First-principles data

When O vacancy with added H near the amorphous HfO2/amorphous SiO2 interface (2.7 Å into the amorphous HfO2 from interface 1) is calculated with DFT-HSE06 (remark: one site in one model; includes a wider rearrangement of the stack; a lower structure may be missing; the passivant doesn't stay bonded at the defect; a nearby site is lower; a lower state of another sort isn't counted; not checked against measurements), the Eb(H) referenced to H interstitial 3.8 Å inside a-HfO2, bound > 0, EF = EV of a-HfO2 is -0.90 eV.